formula & space group & case & functional & remark & result \\
\hline
Pt3Au & C2/c & - & GGA-PBEsol & - & density of states within about 0.2 eV of the Fermi energy 1.245 states/eV per atom \\
tetragonal Fe$_2$Co$_3$Ni$_3$ intermetallic & P$\bar{4}$m2 & Au replacing Co ($\mathrm{Au_{Co}}$) (next to 2 Co, 4 Fe and 6 Ni), 1 out of 12 & GGA-PBEsol & - & density of states within about 0.4 eV of the Fermi energy 0.863 states/eV per atom; total spin magnetic moment of the cell 46.12 μ_B; max. atomic spin moment m$_s$ 2.725 μ_B \\
CrB-type YSi(100) slab & - & thickness t = 6.4 Å & GGA-PBE & - & mean nearest-neighbour distance 2.686 angstrom; slab thickness between the outermost nuclei 4.273 angstrom; minimum distance between any two atoms 2.409 angstrom \\
VTaC2 & P4/mmm & - & MS2 & - & density of states within about 0.4 eV of the Fermi energy 0.485 states/eV per atom \\
tetragonal SnGeO$_4$ & I4$_1$md & - & MACE-MPA-0 (machine-learned potential) & - & ΔH$_f$ -1.76 eV atom⁻¹ \\
hexagonal TiSiC$_2$(10$\bar{1}$0) slab & P6$_3$mc & thickness t = 11.1 Å & PET-OMAD-S (machine-learned potential) & - & surface formation energy 1.70 J m⁻² \\
HfTiSi2 & P21/m & - & PET-MAD-S 1.6 (machine-learned potential) & - & average volume per atom 15.9 Å³/atom \\
orthorhombic SrBiO$_2$Cl(100) slab & Cmcm & thickness t = 8.5 Å & PBE+D3(BJ) & doubtful: it includes the strain energy of another functional's geometry & surface formation energy 1.17 J m⁻² \\
Hf2SSe3 & C2/m & - & PBE+D3(BJ) & - & a-axis lattice constant 13.64 angstrom; unit cell dimension b 3.693 angstrom; lattice constant c 12.77 angstrom; ρ$_{calc}$ 7.292 g/cm3; mean nearest-neighbour distance 2.611 angstrom; cell angle beta (conventional cell) 117.6 degrees \\
AgAl5 & P2/m & (001) surface, 6.9 Å film & PBE+D3(BJ) & - & calculated bandgap energy 0.00 eV \\
orthorhombic barium titanium tin oxide (Ba$_3$Ti$_2$SnO$_9$) & Cmm2 & N replacing O ($\mathrm{N_{O}}$) (next to 2 Sn), 5.56% N doping & r2SCAN meta-GGA & - & total spin magnetic moment of the cell 1 μ_B; max. atomic spin moment m$_s$ 0.579 μ_B \\
monoclinic SnGeS$_2$Se$_2$ & Pm & 2D sheet, 1L & SCAN & doubtful & VBM depth below vacuum 6.46 eV \\